When orthorhombic Ge1 Mg8 Sb1 (space group Pmmm, orthorhombic) (spin-orbit: if heavy) is calculated with the Boltzmann equation for a metal (r2SCAN, scaled by Ziman's formula, with PBEsol's spin-orbit correction), the phonon contribution to the resistivity at 77 K from Ziman's formula with the r2SCAN functional and any spin-orbit coupling (SOC) correction is 1.86 μΩ·cm. When CaPt2B (space group P6222) (spin-orbit: if heavy) is calculated with the Boltzmann equation for a metal (r2SCAN, scaled by Ziman's formula, with PBEsol's spin-orbit correction), the phonon contribution to the resistivity at 77 K from Ziman's formula with the r2SCAN functional and any spin-orbit coupling (SOC) correction is 11.42 μΩ·cm. When orthorhombic B2 C1 Th1 (space group Pmma, orthorhombic) (spin-orbit: if heavy) is calculated with the Boltzmann equation for a metal (r2SCAN, scaled by Ziman's formula, with PBEsol's spin-orbit correction), the phonon contribution to the resistivity at 77 K from Ziman's formula with the r2SCAN functional and any spin-orbit coupling (SOC) correction is 1.33 μΩ·cm. When rhombohedral Pt2 Te3 (space group R-3m, rhombohedral) (spin-orbit: if heavy) is calculated with the Boltzmann equation for a metal (r2SCAN, scaled by Ziman's formula, with PBEsol's spin-orbit correction), the phonon contribution to the resistivity at 77 K from Ziman's formula with the r2SCAN functional and any spin-orbit coupling (SOC) correction is 6.43 μΩ·cm. When hexagonal B8 Ca1 Hf3 (space group P6/mmm, hexagonal) is calculated with the Boltzmann equation for a metal (r2SCAN, scaled by Ziman's formula, with PBEsol's spin-orbit correction), the phonon contribution to the resistivity at 77 K from Ziman's formula with the r2SCAN functional and any spin-orbit coupling (SOC) correction is 1.41 μΩ·cm. We ran the Boltzmann equation for a metal (r2SCAN, scaled by Ziman's formula, with PBEsol's spin-orbit correction) on HfZrAsTe (space group R3m) (spin-orbit: if heavy) and found that its phonon contribution to the resistivity at 77 K from Ziman's formula with the r2SCAN functional and any spin-orbit coupling (SOC) correction is 9.56 μΩ·cm. We ran the Boltzmann equation for a metal (r2SCAN, scaled by Ziman's formula, with PBEsol's spin-orbit correction) on rhombohedral Te4 Y3 (space group R-3m, rhombohedral) (spin-orbit: if heavy) and found that its phonon contribution to the resistivity at 77 K from Ziman's formula with the r2SCAN functional and any spin-orbit coupling (SOC) correction is 26.04 μΩ·cm. We ran the Boltzmann equation for a metal (r2SCAN, scaled by Ziman's formula, with PBEsol's spin-orbit correction) on tetragonal Hf4 N5 (space group I4/m, tetragonal) (spin-orbit: if heavy) and found that its phonon contribution to the resistivity at 77 K from Ziman's formula with the r2SCAN functional and any spin-orbit coupling (SOC) correction is 8.86 μΩ·cm. We ran the Boltzmann equation for a metal (r2SCAN, scaled by Ziman's formula, with PBEsol's spin-orbit correction) on tetragonal Pt2 Sc1 Zn1 (space group I4/mmm, tetragonal) (spin-orbit: if heavy) and found that its phonon contribution to the resistivity at 77 K from Ziman's formula with the r2SCAN functional and any spin-orbit coupling (SOC) correction is 1.56 μΩ·cm. We ran the Boltzmann equation for a metal (r2SCAN, scaled by Ziman's formula, with PBEsol's spin-orbit correction) on orthorhombic C4 Hf3 Zr1 (space group Cmmm, orthorhombic) and found that its phonon contribution to the resistivity at 77 K from Ziman's formula with the r2SCAN functional and any spin-orbit coupling (SOC) correction is 1.05 μΩ·cm. When orthorhombic Al1 Ca1 Ir1 (space group Pnma, orthorhombic) (spin-orbit: if heavy) is calculated with the Boltzmann equation for a metal (r2SCAN, scaled by Ziman's formula, with PBEsol's spin-orbit correction), the phonon contribution to the resistivity at 77 K from Ziman's formula with the r2SCAN functional and any spin-orbit coupling (SOC) correction is 4.97 μΩ·cm. We ran the Boltzmann equation for a metal (r2SCAN, scaled by Ziman's formula, with PBEsol's spin-orbit correction) on trigonal H6 Th2 Y1 (space group P-3m1, trigonal) (spin-orbit: if heavy) and found that its phonon contribution to the resistivity at 77 K from Ziman's formula with the r2SCAN functional and any spin-orbit coupling (SOC) correction is 1.95 μΩ·cm. We ran the Boltzmann equation for a metal (r2SCAN, scaled by Ziman's formula, with PBEsol's spin-orbit correction) on LuPd2Cu2 (space group Cmmm) (spin-orbit: if heavy) and found that its phonon contribution to the resistivity at 77 K from Ziman's formula with the r2SCAN functional and any spin-orbit coupling (SOC) correction is 2.29 μΩ·cm. We ran the Boltzmann equation for a metal (r2SCAN, scaled by Ziman's formula, with PBEsol's spin-orbit correction) on orthorhombic Hf1 Lu3 N4 (space group Cmmm, orthorhombic) (spin-orbit: if heavy) and found that its phonon contribution to the resistivity at 77 K from Ziman's formula with the r2SCAN functional and any spin-orbit coupling (SOC) correction is 1.04 μΩ·cm. When V2WRe (space group P42/mmc) is calculated with the Boltzmann equation for a metal (r2SCAN, scaled by Ziman's formula, with PBEsol's spin-orbit correction), the phonon contribution to the resistivity at 77 K from Ziman's formula with the r2SCAN functional and any spin-orbit coupling (SOC) correction is 3.88 μΩ·cm. We ran the Boltzmann equation for a metal (r2SCAN, scaled by Ziman's formula, with PBEsol's spin-orbit correction) on tetragonal C4 Ta1 Ti2 V1 (space group I-4m2, tetragonal) (spin-orbit: if heavy) and found that its phonon contribution to the resistivity at 77 K from Ziman's formula with the r2SCAN functional and any spin-orbit coupling (SOC) correction is 7.06 μΩ·cm.